r2SCAN gives a chlorine dopant on an oxygen site (site 1 of 2) in Zr₄O (R3̄, rhombohedral) (1 in every 6 substituted) an electronic DOS in a window of about ±0.4 eV centered on the Fermi energy of 0.658 states/eV per atom. SG4 gives neutral antisite tin on the palladium sublattice (11-fold site) in SnPd₅Se (P4/mmm, tetragonal) (periodic cell with 28 atoms) an electronic DOS in a window of about ±0.4 eV centered on the Fermi energy of 0.534 states/eV per atom. r²SCAN+rVV10 predicts that Al₂AuAg₇Sb (Cm, monoclinic) has an electronic DOS in a window of about ±0.4 eV centered on the Fermi energy of 0.278 states/eV per atom. PBEsol predicts that a manganese dopant on a nickel site in NiBiF₆ (R3̄, rhombohedral) (1 in every 4 substituted) has an electronic DOS in a window of about ±0.4 eV centered on the Fermi energy of 0.454 states/eV per atom, a spin polarization near E_F of -6.61 % and a highest spin moment of any atom of 2.539 Bohr magnetons. optB88-vdW predicts that AuMnSe₄ (P2/m, monoclinic) has an electronic DOS in a window of about ±0.4 eV centered on the Fermi energy of 0.403 states/eV per atom, a spin polarization near E_F of -54.22 % and a highest spin moment of any atom of 2.145 Bohr magnetons. HSEsol predicts that a selenium dopant on a nitrogen site in Zr₆NO (R3̄, rhombohedral) (1 in every 4 substituted) has an electronic DOS in a window of about ±0.4 eV centered on the Fermi energy of 0.384 states/eV per atom. PBEsol predicts that Al₂Co₄RuSi₃ (Amm2, orthorhombic) has an electronic DOS in a window of about ±0.4 eV centered on the Fermi energy of 0.458 states/eV per atom, a spin polarization near E_F of 2.30 %, a highest spin moment of any atom of 0.668 Bohr magnetons and an energy relative to the composition-weighted average of RuCo₄Al₅ and RuCo₄Si₅ in their Cmmm forms of -57.86 meV/atom. r²SCAN+SOC gives Si substituting for C in Ti2GaC (R3m) (1 in 7) an electronic DOS in a window of about ±0.4 eV centered on the Fermi energy of 0.405 states/eV per atom. vdW-DF-cx gives Zn substituting for Co (site 1 of 7) in FeCo7Pd4 (P3m1) (14.3% Zn) an electronic DOS in a window of about ±0.4 eV centered on the Fermi energy of 1.083 states/eV per atom, a spin polarization near E_F of -53.61 %, a cell spin magnetic moment of 13.52 Bohr magnetons and a highest spin moment of any atom of 2.491 Bohr magnetons. HSE12 predicts that Ga₂Cu₅Au (I4/mmm, tetragonal) has an electronic DOS in a window of about ±0.4 eV centered on the Fermi energy of 0.222 states/eV per atom. LDA gives a neutral hydrogen interstitial in In₉Sc₂Ca (P4/mmm, tetragonal) (periodic cell with 24 atoms) an electronic DOS in a window of about ±0.4 eV centered on the Fermi energy of 0.464 states/eV per atom. r²SCAN+rVV10 gives a boron dopant on a tellurium site in Hf₃Te₂ (I4/mmm, tetragonal) (x_B = 25%) an electronic DOS in a window of about ±0.4 eV centered on the Fermi energy of 0.466 states/eV per atom. r²SCAN-L predicts that Cl substituting for O (3-fold site) in CaPt2AuO6 (C2/m) (1 in 18) (remark: doubtful: the average over energy may be far from the value at the Fermi level itself, and can even change the other way) has an electronic DOS in a window of about ±0.4 eV centered on the Fermi energy of 0.242 states/eV per atom. r²SCAN+SOC gives an aluminum dopant on a cadmium site in CdNaK₂F₆ (I4/m, tetragonal) (1 in every 4 substituted) (remark: doubtful: the average over energy may be far from the value at the Fermi level itself, and can even change the other way) an electronic DOS in a window of about ±0.4 eV centered on the Fermi energy of 0.475 states/eV per atom. LDA predicts that a sulfur dopant on a nitrogen site (next to 3 V and 3 W) in WV₂CrN₄ (P6̄m2, hexagonal) (1 in every 16 substituted) has an electronic DOS in a window of about ±0.4 eV centered on the Fermi energy of 0.536 states/eV per atom. OFR2 predicts that Al₉W₂Ti (Fmmm, orthorhombic) has an electronic DOS in a window of about ±0.4 eV centered on the Fermi energy of 0.369 states/eV per atom. PBEsol gives a neutral vacancy on the chromium sublattice in NiCrSrP₂ (I4̄m2, tetragonal) (periodic cell with 25 atoms) an electronic DOS in a window of about ±0.4 eV centered on the Fermi energy of 0.514 states/eV per atom, a spin polarization near E_F of -1.98 %, a cell spin magnetic moment of 1.118 Bohr magnetons and a highest spin moment of any atom of 0.297 Bohr magnetons. HSEsol gives neutral antisite carbon on the nitrogen sublattice in Ta₂Hf₂C₃N (Pmmm, orthorhombic) (periodic cell with 32 atoms) an electronic DOS in a window of about ±0.4 eV centered on the Fermi energy of 0.183 states/eV per atom. HSE06 gives Y₈Si₃Te₄Se (R3̄m, rhombohedral) an electronic DOS in a window of about ±0.4 eV centered on the Fermi energy of 0.244 states/eV per atom. r2SCAN predicts that TiMg₇H₁₆ (Fm3̄m, cubic) has an electronic DOS in a window of about ±0.4 eV centered on the Fermi energy of 0.051 states/eV per atom and a highest spin moment of any atom of 0.940 Bohr magnetons. r²SCAN+rVV10 predicts that a phosphorus dopant on a nitrogen site (next to 3 Mg and 3 Ta) in MnTa₃Mg₄N₈ (R3̄m, rhombohedral) (1 in every 16 substituted) (remark: doubtful: the cell isn't fully relaxed) has an electronic DOS in a window of about ±0.4 eV centered on the Fermi energy of 0.247 states/eV per atom, a spin polarization near E_F of 32.08 %, a cell spin magnetic moment of 9.131 Bohr magnetons and a highest spin moment of any atom of 4.101 Bohr magnetons. HSE12s predicts that MoW₂Ta (F4̄3m, cubic) has an electronic DOS in a window of about ±0.4 eV centered on the Fermi energy of 0.383 states/eV per atom. PBEsol gives neutral antisite ruthenium on the copper sublattice in CuNi₂Ru (P6̄m2, hexagonal) (periodic cell with 36 atoms) an electronic DOS in a window of about ±0.4 eV centered on the Fermi energy of 1.276 states/eV per atom, a spin polarization near E_F of -2.88 % and a highest spin moment of any atom of 0.511 Bohr magnetons. r²SCAN+rVV10+SOC gives Zr2Pd9Ge (P4/mmm) an electronic DOS in a window of about ±0.4 eV centered on the Fermi energy of 0.206 states/eV per atom.